Simulation summary

Crystal; Space group; Case; Method; Hole conductivity effective mass (directional harmonic mean) [m0]
Al2InGaO6; No. 164; at the lattice parameters of Sc2InGaO6; LDA; 1.429
Cd2HgF6; P-3m1; -; LDA (VWN); 2.721